Computed values

Q: What does a mean-field microkinetic model on rev-vdW-DF2 (worse than guessing on published processes) give for thermal ALD of NiSi on Ni/Si-terminated NiSi(111) from Ni(CH2CHCH2)Cp, then SiHCl3, then H2 (doses: 10 Pa for 2 s then 100 Pa for 10 s then 100 Pa for 10 s, with 5 s purges) (remark: this model missed its lab check; the model has no sink for the precursor's carbon, so any that stays limits growth; some by-products' volatility is assumed; no growth of NiSi, with solid C favoured; that may be false, as this functional puts deposition too far uphill; not yet steady)?
A: The net Ni atom uptake per ALD cycle at 200 °C is 0.014 atoms/nm², the net Si atom uptake per ALD cycle at 200 °C is 0.0070 atoms/nm², the net Ni atom uptake per ALD cycle at 300 °C is 0.044 atoms/nm² and the net Si atom uptake per ALD cycle at 300 °C is 0.050 atoms/nm².

Q: What does a mean-field microkinetic model on r²SCAN+rVV10//rev-vdW-DF2 (worse than guessing on published processes) give for thermal ALD of NiSi2 on Si-terminated NiSi2(111) from Ni(Me-amd)2, then SiH4, then H2 (doses: 10 Pa for 2 s then 100 Pa for 10 s then 100 Pa for 10 s, with 5 s purges, Me-amd: N,N'-dimethylacetamidinate) (remark: this model missed its lab check; growth from the precursor alone may be false; the precursor already loosens a ligand as it lands; the model has no sink for the precursor's carbon, so any that stays limits growth; saturation is unsure, as dense layers rebuild the surface; self-limited growth, off the film's composition, with solid C favoured; the amount may depend on the film's assumed reach)?
A: The net Ni atom uptake per ALD cycle at 300 °C is 4.0 atoms/nm² and the net Si atom uptake per ALD cycle at 300 °C is 3.4 atoms/nm².